vdW-DF2 predicts that Zn2Ni6C (space group P4/mmm, tetragonal) (remark: doubtful: the average over energy may be far from the value at the Fermi level itself, and can even change the other way) has an average DOS within approximately ±0.4 eV of the Fermi level of 0.602 states/eV per atom.